DFT results

Calculations on electrons in TaIrSi in Pnma with r2SCAN+SOC (remark: The undoped crystal's own electrons and holes change the coefficient by 10 μV/K or more up to 10²¹ per cm³ at 300 K, up to 10²¹ at 600 K and up to 10²¹ at 900 K, and the second set's often at heavier doping and lower temperature too. Those values hang on the overlap, and on giving electrons and holes the same relaxation time. HSE06 gives these bands no gap) yield a 600 K Seebeck coefficient when doped to 1e+18 carriers per cubic centimeter of -2 μV/K, a 600 K Seebeck coefficient when doped to 1e+19 carriers per cubic centimeter of -2 μV/K, a 600 K Seebeck coefficient when doped to 1e+20 carriers per cubic centimeter of -3 μV/K and a 600 K Seebeck coefficient when doped to 1e+21 carriers per cubic centimeter of -7 μV/K.

Calculations on Cu2ZnSiTe3S in Cm with r2SCAN+SOC (remark: The undoped crystal's own electrons and holes change the coefficient by 10 μV/K or more up to 10¹⁸ per cm³ at 600 K and up to 10¹⁹ at 900 K, and the second set's often at heavier doping and lower temperature too. Those values, of which some even have their sign reversed, hang on the gap, and on giving electrons and holes the same relaxation time. r2SCAN usually makes a gap too narrow. HSE06 gives these bands a gap of 1.02 eV) yield a thermoelectric power of the undoped crystal along its least conducting principal axis at 300 K of -586 μV/K, a thermoelectric power of the undoped crystal along its least conducting principal axis at 600 K of -340 μV/K and a thermoelectric power of the undoped crystal along its least conducting principal axis at 900 K of -224 μV/K.

Calculations on Bi2Ti4O11 in C2/c with DFT (r2SCAN) yield an ω_max of 957 1/cm, a frequency of the highest longitudinal optical (LO) mode at the Γ point of 957 1/cm, an average phonon frequency of 350 1/cm, a T_D derived from the average phonon frequency of 671 K, a largest gap in the phonon spectrum of 29 1/cm and a zero-point energy (ZPE) of 65.0 meV atom⁻¹.

Calculations on La6Ge3S14 in P3 with DFT (r2SCAN) yield a closest Ge–S contact distance of 2.18 angstrom and a closest La–S contact distance of 2.91 angstrom.

With DFT (r2SCAN), we obtain for LaMgB3O7 in Cmme an rms vibrational amplitude of lanthanum along a single axis at T = 0 K of 0.033 angstrom, an rms vibrational amplitude of magnesium along a single axis at T = 0 K of 0.047 angstrom, an rms vibrational amplitude of boron along a single axis at T = 0 K of 0.049 angstrom and an rms vibrational amplitude of oxygen along a single axis at T = 0 K of 0.049 angstrom.

Calculations on holes in Y2Ti2O5Se2 in I4/mmm with r2SCAN+SOC (remark: The undoped crystal's own electrons and holes change the coefficient by 10 μV/K or more up to 10¹⁹ per cm³ at 600 K and up to 10²⁰ at 900 K, and the second set's often at heavier doping and lower temperature too. Those values, of which some even have their sign reversed, hang on the gap, and on giving electrons and holes the same relaxation time. r2SCAN usually makes a gap too narrow. HSE06 gives these bands a gap of 1.13 eV) yield a maximum power factor divided by relaxation time at 300 K of 4.9 ×10¹⁰ W/(m K² s), a maximum power factor divided by relaxation time at 600 K of 15 ×10¹⁰ W/(m K² s) and a maximum power factor divided by relaxation time at 900 K of 27 ×10¹⁰ W/(m K² s).

Calculations on LaCuZnP2 in P3m1 (at 600 K) with DFT (r2SCAN) yield a median speed of the phonons responsible for heat conduction along the easiest heat-flow direction of 1.9 km/s and a κ-weighted median phonon lifetime for transport along the most conductive direction of 5.0 ps.

Calculations on electron carriers in CaGa2As2 in R-3m with HSE06+SOC yield a maximum power factor divided by relaxation time at 300 K with a Seebeck coefficient magnitude of at least 100 μV/K of 7.0 ×10¹⁰ W/(m K² s) and a maximum power factor divided by relaxation time at 600 K with a Seebeck coefficient magnitude of at least 100 μV/K of 46 ×10¹⁰ W/(m K² s).

Calculations on CsHoCoSe3 in Cmcm with r2SCAN+rVV10 yield a vibrational free energy at 50 K of 22 meV atom⁻¹, a vibrational free energy at 100 K of 16 meV atom⁻¹, a vibrational free energy at 200 K of -11 meV atom⁻¹, a vibrational free energy at 298 K of -49 meV atom⁻¹, a vibrational free energy at 600 K of -209 meV atom⁻¹ and a vibrational free energy at 1000 K of -481 meV atom⁻¹.

With DFT (r2SCAN), we obtain for SrGeS2 in Pmc21 (at 600 K) a median MFP of heat-carrying phonons of 8.1 nm, a κ-weighted median phonon speed of 2.4 km/s and a median phonon lifetime (heat-carrying modes) of 2.9 ps.

With r2SCAN+rVV10, we obtain for Ca3As2P in P-62m a shortest P–P distance of 2.27 angstrom, a shortest As–As distance of 2.54 angstrom and a closest Ca–P contact distance of 2.93 angstrom.

With DFT (r2SCAN), we obtain for Ba2SrO3 in Immm (at 300 K) a lattice thermal conductivity along the a axis of 3.0 W/m·K, a lattice thermal conductivity κ_l in the b direction of 2.7 W/m·K and a κ_L along c of 2.5 W/m·K.

Calculations on Ca2GaSbO6 in P21/c with hybrid DFT (HSE06) yield an electronic contribution to the dielectric constant of 3.74, a refractive index of 1.93, a double refraction of 0.008, a normal-incidence reflectivity from ε_∞ of 0.101 and an α_e of 13.0 Å³ per formula unit.

Calculations on Sc2Se2S in C2/m with DFT (r2SCAN) yield an average vibrational frequency of the scandium atoms of 201 1/cm, an average vibrational frequency of the selenium atoms of 144 1/cm and an average vibrational frequency of the sulfur atoms of 237 1/cm.

Calculations on electron carriers in BaSnO2 in P21/c with r2SCAN+SOC yield a maximum power factor divided by relaxation time at 300 K with a Seebeck coefficient magnitude of at least 100 μV/K of 4.9 ×10¹⁰ W/(m K² s).

With DFT (r2SCAN), we obtain for Sm3Si6N11 in P4bm a Raman shift of the strongest line of 185 1/cm, a percent of the area under the Raman spectrum due to the strongest band of 17, a Raman efficiency dS/dΩ of the most intense line of 79 ×10⁻⁹ per cm per sr, a sum of the scattering efficiencies of all Raman lines of 460 ×10⁻⁹ per cm per sr and an average electronic permittivity ε_el of 4.99.

Calculations on CaBi2 in Cmcm with r2SCAN+rVV10 (remark: without LO-TO splitting) yield a maximum zone-center phonon frequency (no LO-TO splitting) of 173 1/cm.

With DFT (r2SCAN), we obtain for LuCuS2 in P3m1 an ω_max of 360 1/cm, a frequency of the highest longitudinal optical (LO) mode at the Γ point of 360 1/cm, an average phonon frequency of 184 1/cm, a T_D derived from the average phonon frequency of 354 K, a largest gap in the phonon spectrum of 51 1/cm and a zero-point energy (ZPE) of 34.3 meV atom⁻¹.

With r2SCAN+SOC, we obtain for holes in ScTaO4 in P21/c a 600 K Seebeck coefficient when doped to 1e+18 carriers per cubic centimeter of 693 μV/K, a 600 K Seebeck coefficient when doped to 1e+19 carriers per cubic centimeter of 494 μV/K, a 600 K Seebeck coefficient when doped to 1e+20 carriers per cubic centimeter of 299 μV/K and a 600 K Seebeck coefficient when doped to 1e+21 carriers per cubic centimeter of 125 μV/K.

Calculations on CoCrSe2 in Pmm2 (at 600 K) with r2SCAN+rVV10 (remark: metallic, and in good metals electrons carry most of the heat; the lattice part leaves out scattering by electrons, so may be too high) yield a lattice heat conductivity of 4.1 W/m·K, a lattice thermal conductivity κ_l in the absence of isotopic disorder of 4.2 W/m·K, a lattice thermal conductivity κ_L for 100 nm grains of 2.8 W/m·K, a lattice component of thermal diffusivity of 2.1 mm²/s, a volumetric heat capacity at constant volume of 1.97 MJ/(m³ K) and a heat-capacity-weighted anharmonic linewidth-to-frequency ratio in percent of 2.7.

With DFT (r2SCAN), we obtain for Al3O3N in R-3m (at 600 K) a phonon thermal conductivity in the a direction inside one 100 nm grain of 12 W/m·K, a grain-interior phonon thermal conductivity parallel to b at 100 nm grain size of 12 W/m·K and a lattice thermal conductivity κ_L of an individual 100 nm crystallite along the c axis of 14 W/m·K.

With DFT (r2SCAN), we obtain for Hf2O(PO4)2 in Cmce (at 300 K) a frequency at 50% cumulative lattice thermal conductivity for 100 nm grains of 77 1/cm and a frequency at 90% cumulative lattice thermal conductivity for 100 nm grains of 236 1/cm.

With r2SCAN and r2SCAN+rVV10, we obtain for CaLaAsS in R3m (remark: signs depend on the cell's orientation) a linear electro-optic coefficient r33 of -4.60 pm/V, a linear electro-optic coefficient r13 of -2.28 pm/V, a linear electro-optic coefficient r22 of -0.84 pm/V and a linear electro-optic coefficient r51 of -0.38 pm/V.

Calculations on LaAcO2Te in I4mm (at 300 K) with DFT (r2SCAN) yield a median speed of the phonons responsible for heat conduction along the easiest heat-flow direction of 1.5 km/s and a κ-weighted median phonon lifetime for transport along the most conductive direction of 13 ps.